Simulation summary

compound & symmetry & case & functional & result \\
\hline
Ca2Ir4Si3Ta & P-4m2 & - & PBEsol & mean density of states in a window of roughly ±0.2 eV centred on E_F 0.580 states/eV per atom; G_Hill 62.72 GPa; E_Hill 166.8 GPa; C11 220.7 GPa; C12 140.9 GPa; C13 122.5 GPa \\
AgCu3Mo2Nb2 & P4mm & +1.6% biaxial strain in the (001) plane & LDA & mean density of states in a window of roughly ±0.2 eV centred on E_F 0.778 states/eV per atom \\
Co5Ni4Ti & P4/mmm & - & PBEsol & mean density of states in a window of roughly ±0.2 eV centred on E_F 1.453 states/eV per atom; near-E_F spin polarization -71.66 %; maximum local spin moment 1.700 Bohr magnetons \\
ordered Mo0.5W0.5Ir2Si & P4/mmm & - & r2SCAN & mean density of states in a window of roughly ±0.2 eV centred on E_F 0.372 states/eV per atom \\
AgPd3Sc2 & P4mm & -1% biaxial strain in the (001) plane & HLE17 & mean density of states in a window of roughly ±0.2 eV centred on E_F 0.594 states/eV per atom \\
hexagonal close-packed ruthenium metal & - & +1.6% biaxial strain in the (0001) plane & MS-PBEl & mean density of states in a window of roughly ±0.2 eV centred on E_F 0.775 states/eV per atom; mean Fermi velocity ⟨v_F⟩ 6.831 10⁵ m/s; strain-induced change in total energy 14.20 meV atom⁻¹; mean biaxial stress (tension positive) 10.46 GPa \\
Zr6Mo & R-3 & - & PBEsol & mean density of states in a window of roughly ±0.2 eV centred on E_F 1.218 states/eV per atom \\
FeCo2PtN & P4/mmm & at 3 GPa & HSE06 & mean density of states in a window of roughly ±0.2 eV centred on E_F 0.220 states/eV per atom; near-E_F spin polarization -58.19 %; maximum local spin moment 3.250 Bohr magnetons \\
As2Na2OSc2 & I4/mmm & +1.2% uniaxial strain along [001] & optB88-vdW & mean density of states in a window of roughly ±0.2 eV centred on E_F 0.102 states/eV per atom \\
Co4NiCu3 & R-3m & - & AM05 & mean density of states in a window of roughly ±0.2 eV centred on E_F 1.112 states/eV per atom; near-E_F spin polarization -72.83 %; maximum local spin moment 1.637 Bohr magnetons \\
CaNiO2 & P4/mmm & - & optB88-vdW & mean density of states in a window of roughly ±0.2 eV centred on E_F 0.608 states/eV per atom; mean Fermi velocity ⟨v_F⟩ 2.416 10⁵ m/s; near-E_F spin polarization -47.31 %; maximum local spin moment 0.323 Bohr magnetons \\
ordered In0.25Al0.75P & I4/mmm & - & r2SCAN-L & mean density of states in a window of roughly ±0.2 eV centred on E_F 0.425 states/eV per atom \\
Bi2PbSn & I-42d & - & LDA & mean density of states in a window of roughly ±0.2 eV centred on E_F 0.701 states/eV per atom \\
Co5Ir & P-62m & +3.6% shear strain between [1-100] and [0001] & PBEsol & mean density of states in a window of roughly ±0.2 eV centred on E_F 1.230 states/eV per atom; near-E_F spin polarization -8.50 %; maximum local spin moment 1.652 Bohr magnetons; strain-induced change in total energy 5.130 meV atom⁻¹; shear stress 4.085 GPa \\
CaNiSi2 & P6_3/mmc & +1% uniaxial strain along [0001] & mTASK & mean density of states in a window of roughly ±0.2 eV centred on E_F 0.254 states/eV per atom \\
GePdTe4 & P2/m & - & HSE06+D3(BJ) & mean density of states in a window of roughly ±0.2 eV centred on E_F 0.384 states/eV per atom \\
Co3Ni3Pt2 & R3m & - & PBEsol & mean density of states in a window of roughly ±0.2 eV centred on E_F 1.515 states/eV per atom; near-E_F spin polarization -71.33 %; maximum local spin moment 1.874 Bohr magnetons \\
Ir2Ti & Fd-3m & - & r2SCAN & mean density of states in a window of roughly ±0.2 eV centred on E_F 1.209 states/eV per atom; G_Hill 128.3 GPa; E_Hill 332.2 GPa; E − E(Cmmm) 432.5 meV atom⁻¹; ν_VRH 0.295; polycrystalline P-wave velocity 5.387 km/s \\
1T-tantalum(IV) sulfide & - & +1% uniaxial strain along [11-20] & rev-vdW-DF2 & mean density of states in a window of roughly ±0.2 eV centred on E_F 0.510 states/eV per atom; mean Fermi velocity ⟨v_F⟩ 5.192 10⁵ m/s; strain-induced change in total energy 0.922 meV atom⁻¹; uniaxial normal stress (compression negative) 1.547 GPa \\
PbSe4Sn2Zn & Pmm2 & on the lattice of PbSn2ZnS4 & PBEsol & mean density of states in a window of roughly ±0.2 eV centred on E_F 0.147 states/eV per atom \\
Co2Fe5Ni & I4/mmm & +2% biaxial strain in the (001) plane, other dimensions held & r2SCAN & mean density of states in a window of roughly ±0.2 eV centred on E_F 0.576 states/eV per atom; near-E_F spin polarization -53.51 %; maximum local spin moment 3.035 Bohr magnetons; mean biaxial stress (tension positive) 7.848 GPa \\
Hf2NbB4 & Immm & - & r2SCAN & mean density of states in a window of roughly ±0.2 eV centred on E_F 0.274 states/eV per atom \\
A15 IrNb3 & - & - & LAK & mean density of states in a window of roughly ±0.2 eV centred on E_F 0.520 states/eV per atom \\
FeTi2Si2 & C2/m & - & PBEsol & mean density of states in a window of roughly ±0.2 eV centred on E_F 0.559 states/eV per atom \\